Q: What does r²SCAN+rVV10 give for YScTe3 (P2_1/m, No. 11)?
A: The n-type DOS effective mass is 2.8 m_e, the Nc at 300 K is 1.2e+20 per cm³, the ΔE to next CB is 0.00 eV, the valence-band hole effective mass is 0.47 m_e, the valence band DOS mass is 0.54 m_e and the NV (300 K) is 1e+19 per cm³.